{"compound": "CdVF6", "space_group": "R-3", "method": "r2SCAN", "largest atomic moment [μB]": 0.78, "magnetisation [T]": 0.11, "lead of parallel spins over the best other order [meV per magnetic atom]": 1}
{"compound": "Ra2TiTcO6", "space_group": "Amm2", "method": "r²SCAN+rVV10", "largest atomic moment [μB]": 1.51, "magnetisation [T]": 0.00, "lead of parallel spins over the best other order [meV per magnetic atom]": -330}
{"compound": "CaFeSi2O6", "space_group": "C2/c", "method": "PBE", "largest atomic moment [μB]": 3.41, "magnetisation [T]": 0.00, "lead of parallel spins over the best other order [meV per magnetic atom]": -3}
{"compound": "BaCr2O4", "space_group": "Fd-3m", "method": "r²SCAN+U", "largest atomic moment [μB]": 2.54, "magnetisation [T]": 0.75, "lead of parallel spins over the best other order [meV per magnetic atom]": 11}